| Formula | System | Theory | Remark | Transition-state energy relative to the separately adsorbed reactants [eV] |
|---|---|---|---|---|
| step RhCl(CO)2* + Si* → Rh(CO)2* + SiCl* on Rh(111) with a preadsorbed Si coverage of 9.9 nm⁻² | 1.01 nm² of surface per periodic cell | optB88-vdW//rev-vdW-DF2 | the same calculation in rev-vdW-DF2 missed its lab check on clean surfaces' barriers; a pose with a barely broken bond is lower; an adsorbed state may be short-lived; it may split as it lands; the surface itself rearranges; the path may rise further; only an estimate, as no saddle converged; the top lies below the separated reactants or products | -0.09 |
| conversion of adsorbed CH3CH and adsorbed oxygen into adsorbed CH2CH and adsorbed OH on Mo(110) | - | optB88-vdW//rev-vdW-DF2 | the same calculation in rev-vdW-DF2 missed its lab check | 1.36 |
| conversion of adsorbed CH2C(O)O and adsorbed oxygen into adsorbed CHC(O)O and adsorbed OH on Ru(10-15) | - | rev-vdW-DF2 | this method missed its lab check | 1.52 |
| reaction WCp2* + O* → W(cyclo[CCHCHCHCH])(Cp)* + OH* on W(110) | - | RPBE//rev-vdW-DF2 | - | 1.75 |
| reaction Ir(MeCp)* + H* → Ir* + MeCpH* on Ir(111) | MeCpH: 1-methylcyclopentadiene | r2SCAN+rVV10//rev-vdW-DF2 | the same calculation in rev-vdW-DF2 missed its lab check; the saddle is only one stage's, and another may be higher; a much lower path may exist; DFT didn't follow the whole path | 2.06 |
| iPr-amd* + NH3* → HiPr-amd* + NH2* on the Co(0001) surface | HiPr-amd: N,N'-diisopropylacetamidine, iPr-amd: N,N'-diisopropylacetamidinate | rev-vdW-DF2 | this method missed its lab check | 1.03 |
| RhSi(011) surface process RhCl3* + H* → RhCl2* + HCl* (terminating layer Si, MnP-type crystal, axis order b < a < c) | - | r2SCAN+rVV10//rev-vdW-DF2 | the same calculation in rev-vdW-DF2 missed its lab check; the saddle is only one stage's, and another may be higher; DFT didn't follow the whole path | 0.89 |